{"formula": "Sc6Se3Te4S2", "case": "sheet", "xc": "GGA-PBEsol", "remark": "doubtful", "electron affinity χ [eV]": 4.81}
{"formula": "Ti4NbN5", "sg": "C2/m, no. 12", "case": "neutral V_N (next to 1 Nb and 5 Ti), 30-atom simulation cell", "xc": "GGA-PBE", "average displacement of first-nearest-neighbor atoms away from the defect site [Å]": 0.078, "largest host-atom relaxation distance [Å]": 0.092}